We ran GGA-PBEsol on SrPd2Si2 (space group I4/mmm, no. 139) and found that its volume is 18.1 Å³/atom.

When BaBe4As3 (space group P4/mmm, no. 123) is calculated with r²SCAN, the volume is 17.4 Å³/atom.

When Hg2TaOF5 (space group P-1, no. 2) is calculated with r²SCAN+D4, the volume is 17.0 Å³/atom.

We ran r²SCAN on CaPdCu2Zn2 (space group Amm2) and found that its volume is 16.2 Å³/atom.